Computed values

| compound | space group | system | method | result |
|---|---|---|---|---|
| RhGe | Pnma | +1.5% shear strain between [010] and [001] | DFT (r2SCAN) | N(E) within ~0.2 eV of E_F 0.455 states/eV per atom; strain energy E_s 0.871 meV/atom; τ 1.232 GPa |
| AgCuSc2Te4 | Ima2, No. 46 | - | hybrid DFT (HSE06) | mass per unit volume 6.166 g/cm³; mean distance to the closest neighbouring atom 2.767 Å; lattice parameter along the a axis 9.608 Å; lattice constant b 9.627 Å; c-axis lattice parameter 8.988 Å; mean bond length between the Cu site and its 4 nearest neighbours 2.697 Å |